Calculated properties

[r2SCAN+D3(BJ)] CaMg7O8 [P3m1, trigonal]: formation energy = -2.89 eV atom⁻¹
[PBEsol] Ti2Ru2C3 [C2/m]: formation energy = -0.35 eV atom⁻¹